Ga4BAs4Sb (R3m), (11-20) surface, 5.9 Å film / r2SCAN+SOC (remark: doubtful: it includes the strain energy of another functional's geometry) / E<sub>surf</sub>: 0.51 J/m^2
(311) L12 PdCu<sub>3</sub> surface, 4.4 Å slab / DFT-r2SCAN / work function: 4.70 eV